Simulation summary

r2SCAN+rVV10 predicts that Rh3Ca2 in Immm, #71 has an E_form of -0.3 eV atom⁻¹.